DFT-PBEsol predicts that a single Au adatom on Cu(100) under 3% of biaxial tension (remark: the same calculation in r2SCAN+rVV10 missed its lab check on metal adatoms) has an energy of adsorption from the free atom (negative for stable adsorption) of -3.717 eV.